Calculations on Ag<sub>5</sub>Au<sub>4</sub>In [C2/m] with DFT (r2SCAN) yield an average imaginary part of the interband relative permittivity (800–2500 nm) of 28.
With DFT (r2SCAN), we obtain for TaTiW<sub>4</sub> [Cmmm] an average imaginary part of the interband relative permittivity (800–2500 nm) of 36.
With DFT (r2SCAN), we obtain for YOsB4 [Pbam] an average imaginary part of the interband relative permittivity (800–2500 nm) of 20.
With r2SCAN+rVV10, we obtain for Bi<sub>3</sub>S<sub>4</sub> [R-3m] an average imaginary part of the interband relative permittivity (800–2500 nm) of 15.
Calculations on In<sub>4</sub>Rh<sub>2</sub>Zr<sub>5</sub> [Pbam] with DFT (r2SCAN) yield an average imaginary part of the interband relative permittivity (800–2500 nm) of 40.
With DFT (r2SCAN), we obtain for AuPd<sub>4</sub>Se [C2/c] an average imaginary part of the interband relative permittivity (800–2500 nm) of 45.
With DFT (r2SCAN), we obtain for CrB-type CaSi [Cmcm] an average imaginary part of the interband relative permittivity (800–2500 nm) of 7.6.
Calculations on Pd4Cu3Bi [P4/mmm] with DFT (r2SCAN) yield an average imaginary part of the interband relative permittivity (800–2500 nm) of 43.
With DFT (r2SCAN), we obtain for AuGa<sub>2</sub>Pd<sub>6</sub> [Fmmm] an average imaginary part of the interband relative permittivity (800–2500 nm) of 29.
With DFT (r2SCAN), we obtain for Fe<sub>5</sub>Ni<sub>3</sub> [Fmmm] an average imaginary part of the interband relative permittivity (800–2500 nm) of 27.
Calculations on CMo<sub>2</sub>Si<sub>2</sub>Y<sub>2</sub> [C2/m] with DFT (r2SCAN) yield an average imaginary part of the interband relative permittivity (800–2500 nm) of 29.
Calculations on Ir<sub>5</sub>La<sub>7</sub> [C2/m] with DFT (r2SCAN) yield an average imaginary part of the interband relative permittivity (800–2500 nm) of 28.
Calculations on Ag<sub>12</sub>AlZn<sub>3</sub> [P4/mmm] with DFT (r2SCAN) yield an average imaginary part of the interband relative permittivity (800–2500 nm) of 22.
Calculations on Ca<sub>4</sub>GaSn<sub>3</sub> [Pmm2] with DFT (r2SCAN) yield an average imaginary part of the interband relative permittivity (800–2500 nm) of 8.5.
Calculations on IrLa<sub>2</sub>PtZn<sub>4</sub> [Amm2] with DFT (r2SCAN) yield an average imaginary part of the interband relative permittivity (800–2500 nm) of 30.
Calculations on NbMn2Al5 [I4/mmm] with DFT (r2SCAN) yield an average imaginary part of the interband relative permittivity (800–2500 nm) of 32.